Computed values

| Formula | Space group | Functional | Result |
|---|---|---|---|
| Gd2PtAl6Si4 | R-3m | r2SCAN | formation enthalpy -0.57 eV/atom |
| orthorhombic Mo₅Cr₃ | #65 | r2SCAN | g(EF) 0.53 per eV per atom |